Calculated properties

| Crystal | System | Theory | Density of states within about 0.2 eV of the Fermi energy [states/eV per atom] |
|---|---|---|---|
| TiSTe | sheet, -1.5% uniaxial strain in its plane, at right angles to a shortest lattice vector | rSCAN | 0.276 |